DFT results

Q: What does r2SCAN+rVV10 give for the reaction O-H* + O-AlMe(OiPr)* → (O)2Al(OiPr)* + CH4 (later ligand exchange; following O-H* + AlMe2(OiPr) → O-AlMe(OiPr)* + CH4; the grafted Al is bonded to one O and one OH of the surface) on amorphous Ta2O5 with 4.7 OH per nm² (1.27 nm² cell) (remark: may be largely strain; one patch of a glass that a learned potential made)?
A: The r(Al-O), bond formed, in the product geometry is 1.80 Å.

Q: What does r2SCAN+rVV10 give for the reaction O-AlMe(OiPr)* + N2O → O-Al(OMe)(OiPr)* + N2 (oxidant's insertion; following O-H* + AlMe2(OiPr) → O-AlMe(OiPr)* + CH4; the grafted Al is bonded to one O and one OH of the surface) on hydroxylated α-cristobalite SiO2(101) (single silanols, 4.9 OH/nm²) (A_cell = 1.63 nm²)?
A: The length of the new aluminum–oxygen bond in the reaction product is 1.70 Å and the length of the new carbon–oxygen bond in the reaction product is 1.41 Å.

Task: estimate the r2SCAN+rVV10 result for the reaction O-H* + Al(acac)3 → O-Al(acac)2* + Hacac (first ligand exchange) on hydroxylated α-Al2O3(0001) surface bearing 15.3 bridging OH per nm² (A_cell = 1.37 nm²) (remark: other bonds change too).
Answer: length of the new aluminum–oxygen bond in the reaction product 1.77 Å